Simulation summary

## CrRh4 (I4/m), -1% biaxial strain in the (001) plane
PBEsol results
V/N: 13.0 Å³/atom

## Mg5NiIn (P4/mmm, no. 123), +1.5% biaxial strain in the (001) plane
HSE06 results
theoretical Eg: 0.00 eV

## DyLuNi2Ga4 (Amm2)
MACE-MPA-0 (machine-learned potential) results
remark: not the ground state
V/N: 16.9 Å³/atom

## Ag4Cu5Al3 (P3m1, no. 156)
EAM (force field) results
remark: without LO-TO splitting
ω_max(Γ): 251 cm⁻¹

## Ag2SbOF5 (Imm2, no. 44)
HSE06 results
remark: doubtful: two programs disagree under PBEsol
theoretical Eg: 3.10 eV

## InAlSb2 (R3m, no. 160), -2% biaxial strain in the (0001) plane
r²SCAN results
V/N: 31.3 Å³/atom

## Pt3SSe5 (P31m), +1.5% uniaxial strain along [11-20], other dimensions held
HSE06+D3(BJ) results
remark: doubtful: it relaxed to a cell whose proportions differ from the given one's by over 8%
theoretical Eg: 0.00 eV

## MgHg2ZnTe4 (R3m, no. 160)
PBEsol results
formation energy: -0.36 eV per atom